Simulation summary

At the r2SCAN level, Mg diffusing interstitially in Nb2N in P-31m, trigonal shows a Bader charge on Mg at the saddle point of 1.28 e, a μ(Mg) at the transition state of 0 μ_B, a relaxation volume ΔV_rel at the transition state of 15.8 Å^3, a minimum Mg-Nb distance at the transition state of 2.26 Å and a minimum Mg-N distance at the transition state of 2.68 Å.
At the r2SCAN level, a pair made of a Mg dopant on a B site and a S dopant on a N site in c-BN (charge 0, atom: Mg with 6 N at 1.79 to 2.44 Å, 1 S at 2.16 Å and 3 B at 2.16 Å, part of the defect) shows a net Bader charge on Mg in the ground state of 1.55 e.
According to r2SCAN, Mg substituted at the W position in non-crystalline W4N (mean over sites) (remark: a learned potential made the glass) has an electrons lost by Mg according to Bader charge analysis of 1.58 e, a Bader atomic volume of Mg of 4.9 Å^3, a local magnetic moment of Mg of 0 μ_B and a nearest-neighbor distance of Mg of 2.37 Å.
At the r2SCAN level, B on Mg's site next to a vacancy of O in MgO in Fm-3m (charge +3) shows an average partial charge from Bader analysis of 3 magnesium atoms 3.6 Å away from the defect center of 1.66 e and an atoms-in-molecules (AIM) charge of one oxygen atom 3.9 Å from the defect's center of -1.66 e.
At the r2SCAN level, a pair made of a F dopant on a C site and a Mg dopant on a Si site in 4H-SiC (4H polytype, charge +1, on the Si site with 4 C at 1.88 to 1.89 Å and the C site with 4 Si at 1.88 to 1.90 Å, atom: Mg with 3 C at 2.05 to 2.07 Å and 1 F at 2.06 Å, part of the defect) shows a net Bader charge on Mg in the ground state of 1.58 e.
At the r2SCAN level, a pair made of a Mg dopant on a Ga site and a S dopant on a P site in zinc-blende GaP (charge 0, atom: Mg with 3 P at 2.45 Å and 1 S at 2.47 Å, part of the defect) shows a net Bader charge on Mg in the ground state of 1.56 e.
According to r2SCAN, Mg substituted at the Ta position in non-crystalline Ta40W35Si25 (mean over sites) (remark: a learned potential made the glass) has an electrons lost by Mg according to Bader charge analysis of 1.59 e, a Bader atomic volume of Mg of 5.0 Å^3, a local magnetic moment of Mg of 0 μ_B and a nearest-neighbor distance of Mg of 2.55 Å.
According to r2SCAN, a pair made of a Cl dopant on an O site and a Mg dopant on a Zr site in m-ZrO2 (charge +3, on the O site with 3 Zr at 2.05 to 2.16 Å, atom: Mg with 5 O at 1.94 to 2.18 Å and 1 Cl at 2.44 Å, part of the defect) has a net Bader charge on Mg in the ground state of 1.68 e.
At the r2SCAN level, an extra Mg atom in amorphous SnO2 (charge +2, mean over cells' lowest sites) (remark: a learned potential made the glass) shows an electrons lost by Mg according to Bader charge analysis of 1.76 e and a spin moment of the whole cell (N↑ − N↓) of 0.0 μ_B.
At the r2SCAN level, vacancy-assisted Mg migration in MoN in Pnma, orthorhombic (on Mo's site, paired with a vacancy of Mo, axes b < c < a) (remark: a structure wasn't relaxed in its final electronic state) shows a Bader charge on Mg at the saddle point of 1.71 e, a μ(Mg) at the transition state of 0 μ_B, a relaxation volume ΔV_rel at the transition state of -2.1 Å^3 and a minimum Mg-N distance at the transition state of 2.08 Å.
At the r2SCAN level, a pair made of a Mg dopant on a Hf site and interstitial Cu in monoclinic HfO2 (charge +1, atom: Mg with 7 O at 2.02 to 2.58 Å and 1 Cu at 2.51 Å, part of the defect) shows a net Bader charge on Mg in the ground state of 1.70 e.